## gaseous SbO2⁺, triplet, cation of: antimony dioxide
PBE0-D3(BJ)//ωB97X-D3(BJ) results
remark: the singlet is spin-contaminated, so the true gap is probably about twice this; a ground state's spin is unsure
electronic energy of the singlet relative to the triplet: 0.07 eV

## gaseous NO⁻, triplet, anion of: nitric oxide
r²SCAN-D4//ωB97X-D3(BJ) results
remark: the singlet is spin-contaminated, so the true gap is probably about twice this
electronic energy of the singlet relative to the triplet: 0.38 eV

## gaseous ZrEt⁻, triplet, anion of: ethylzirconium
PBE0-D3(BJ)//ωB97X-D3(BJ) results
remark: the singlet is spin-contaminated, so the true gap is probably about twice this
electronic energy of the singlet relative to the triplet: 0.24 eV

## gaseous Zr(OH)⁺, triplet, cation of: hydroxozirconium
B2GP-PLYP-D3(BJ)//ωB97X-D3(BJ) results
remark: the singlet is spin-contaminated, so the true gap is probably about twice this
electronic energy of the singlet relative to the triplet: 0.23 eV

## gaseous RhCp(NMe3), name: (cyclopentadienyl)(trimethylamine)rhodium
B2GP-PLYP-D3(BJ)//ωB97X-D3(BJ) results
electronic energy of the singlet relative to the triplet: 0.08 eV

## gaseous Co(NH2)(chd), name: amido(1,3-cyclohexadiene)cobalt
PBE0-D3(BJ)//ωB97X-D3(BJ) results
remark: a ground state's spin is unsure
electronic energy of the singlet relative to the triplet: 0.41 eV

## gaseous RhMe, name: methylrhodium
r²SCAN-D4//ωB97X-D3(BJ) results
remark: the singlet is spin-contaminated, so the true gap may differ much; a ground state's spin is unsure
electronic energy of the singlet relative to the triplet: 0.26 eV

## gaseous Nb(NtBu)H2⁻, triplet, anion of: (tert-butylimido)dihydridoniobium
PBE0-D3(BJ)//ωB97X-D3(BJ) results
remark: the singlet is spin-contaminated, so the true gap is probably about twice this
electronic energy of the singlet relative to the triplet: 0.24 eV

## gaseous WOCl3⁻, triplet, anion of: trichlorooxotungsten
ωB97M-V//ωB97X-D3(BJ) results
remark: the singlet is spin-contaminated, so the true gap is probably about twice this
electronic energy of the singlet relative to the triplet: 0.28 eV

## gaseous Ni(OH)(acac), name: (acetylacetonato)(hydroxo)nickel
PBE0-D3(BJ)//ωB97X-D3(BJ) results
remark: the singlet is spin-contaminated, so the true gap may differ much
electronic energy of the singlet relative to the triplet: 0.38 eV

## gaseous MoO2Cl⁻, triplet, anion of: chlorodioxomolybdenum
r²SCAN-D4//ωB97X-D3(BJ) results
remark: the singlet is spin-contaminated, so the true gap may differ much; a ground state's spin is unsure
electronic energy of the singlet relative to the triplet: 0.02 eV

## gaseous Nb(NtBu)(NEt2), name: (tert-butylimido)(diethylamido)niobium
B2GP-PLYP-D3(BJ)//ωB97X-D3(BJ) results
remark: the singlet is spin-contaminated, so the true gap may differ much; a ground state's spin is unsure
electronic energy of the singlet relative to the triplet: 0.04 eV

## gaseous IrF(CO), name: carbonylfluoroiridium
PBE0-D3(BJ)//ωB97X-D3(BJ) results
remark: the singlet is spin-contaminated, so the true gap is probably about twice this
electronic energy of the singlet relative to the triplet: 0.23 eV

## gaseous NbI4⁻, triplet, anion of: niobium tetraiodide
r²SCAN-D4//ωB97X-D3(BJ) results
remark: the singlet is spin-contaminated, so the true gap is probably about twice this
electronic energy of the singlet relative to the triplet: 0.42 eV

## gaseous MoOBr⁺, triplet, cation of: bromooxomolybdenum
ωB97M-V//ωB97X-D3(BJ) results
remark: the singlet is spin-contaminated, so the true gap is probably about twice this
electronic energy of the singlet relative to the triplet: 0.33 eV

## gaseous Mo(MeCp)2, name: bis(methylcyclopentadienyl)molybdenum
ωB97M-V//ωB97X-D3(BJ) results
remark: the singlet is spin-contaminated, so the true gap is probably about twice this
electronic energy of the singlet relative to the triplet: 0.24 eV

## gaseous MoFCl4⁻, triplet, anion of: tetrachlorofluoromolybdenum
B2GP-PLYP-D3(BJ)//ωB97X-D3(BJ) results
remark: the singlet is spin-contaminated, so the true gap is probably about twice this
electronic energy of the singlet relative to the triplet: 0.35 eV

## gaseous ZrEtCl, name: chloro(ethyl)zirconium
ωB97M-V//ωB97X-D3(BJ) results
remark: the singlet is spin-contaminated, so the true gap may differ much; a ground state's spin is unsure
electronic energy of the singlet relative to the triplet: 0.05 eV

## gaseous NbCl4⁻, triplet, anion of: niobium tetrachloride
r²SCAN-D4//ωB97X-D3(BJ) results
remark: the singlet is spin-contaminated, so the true gap is probably about twice this
electronic energy of the singlet relative to the triplet: 0.44 eV

## gaseous MoCp2, name: bis(cyclopentadienyl)molybdenum
r²SCAN-D4//ωB97X-D3(BJ) results
remark: the singlet is spin-contaminated, so the true gap is probably about twice this
electronic energy of the singlet relative to the triplet: 0.25 eV

## gaseous IrBr, name: iridium monobromide
ωB97M-V//ωB97X-D3(BJ) results
remark: the singlet is spin-contaminated, so the true gap is probably about twice this
electronic energy of the singlet relative to the triplet: 0.36 eV

## gaseous Ir(OAc)2⁺, triplet, cation of: bis(acetato)iridium
ωB97M-V//ωB97X-D3(BJ) results
remark: the singlet is spin-contaminated, so the true gap is probably about twice this
electronic energy of the singlet relative to the triplet: 0.30 eV

## gaseous RuF2(OH)⁺, triplet, cation of: difluoro(hydroxo)ruthenium
PBE0-D3(BJ)//ωB97X-D3(BJ) results
remark: the singlet is spin-contaminated, so the true gap is probably about twice this
electronic energy of the singlet relative to the triplet: 0.33 eV

## gaseous Ru(CO)(NH3), name: ammine(carbonyl)ruthenium
PBE0-D3(BJ)//ωB97X-D3(BJ) results
remark: the singlet is spin-contaminated, so the true gap is probably about twice this
electronic energy of the singlet relative to the triplet: 0.34 eV

## gaseous Nb(SH)3, name: tris(sulfanyl)niobium
ωB97M-V//ωB97X-D3(BJ) results
remark: the singlet is spin-contaminated, so the true gap is probably about twice this; the neutral has a lower form
electronic energy of the singlet relative to the triplet: 0.28 eV

## gaseous WSF⁻, triplet, anion of: fluorosulfidotungsten
r²SCAN-D4//ωB97X-D3(BJ) results
remark: the singlet is spin-contaminated, so the true gap is probably about twice this; a ground state's spin is unsure
electronic energy of the singlet relative to the triplet: -0.08 eV

## gaseous Ge(SH)⁻, triplet, anion of: (sulfanyl)germanium
ωB97M-V//ωB97X-D3(BJ) results
remark: the singlet is spin-contaminated, so the true gap is probably about twice this
electronic energy of the singlet relative to the triplet: 0.17 eV

## gaseous VO(OMe), name: methoxooxovanadium
PBE0-D3(BJ)//ωB97X-D3(BJ) results
remark: the singlet is spin-contaminated, so the true gap is probably about twice this
electronic energy of the singlet relative to the triplet: 0.33 eV

## gaseous NbO⁺, triplet, cation of: niobium monoxide
PBE0-D3(BJ)//ωB97X-D3(BJ) results
remark: the singlet is spin-contaminated, so the true gap is probably about twice this
electronic energy of the singlet relative to the triplet: 0.29 eV

## gaseous WO(NMe2)⁻, triplet, anion of: (dimethylamido)oxotungsten
ωB97M-V//ωB97X-D3(BJ) results
remark: the singlet is spin-contaminated, so the true gap is probably about twice this; a ground state's spin is unsure
electronic energy of the singlet relative to the triplet: 0.35 eV

## gaseous V(O)H2⁺, triplet, rearranged, cation of: dihydridooxovanadium
r²SCAN-D4//ωB97X-D3(BJ) results
remark: the singlet is spin-contaminated, so the true gap is probably about twice this
electronic energy of the singlet relative to the triplet: 0.16 eV

## gaseous Sn(tBu)⁻, triplet, anion of: (tert-butyl)tin
PBE0-D3(BJ)//ωB97X-D3(BJ) results
remark: the singlet is spin-contaminated, so the true gap is probably about twice this
electronic energy of the singlet relative to the triplet: 0.22 eV